Calculated properties

Within r2SCAN, Nb₂SnTa (space group P4₂/mmc) is found to have a shear modulus of 48.3 GPa, a Young's modulus of 133 GPa, a Poisson ratio of 0.38, a density of 10.8 g/cm³, a hydrostatic bulk modulus of 178 GPa and a universal anisotropy index of 1.5.

NbO₈TlV₂ (space group Pnma) was studied in r2SCAN, where its calculated least direct gap slope with log volume equals 0.88 eV and its hydrostatic bulk modulus equals 22.9 GPa.